Calculated properties

We ran r²SCAN on CsZn4P3 (cesium zinc phosphide) (space group P4/mmm, No. 123) and found that its K_0 is 44 GPa.